We ran rev-vdW-DF2 on the reaction Co(Cp)* → Co* + (Cp)* on Si-terminated CoSi2(111) precovered with 16.1 Si per nm² (simulation cell of 1.12 nm² in the surface plane) and found that its Co-C distance in the transition state (breaking bond) is 2.40 Å, its magnitude of the transition state's imaginary frequency (rigid slab) is 69 cm-1, its net Bader charge on the adsorbate in the transition state is -0.65 e and its zero-point correction to the forward barrier is -0.07 eV.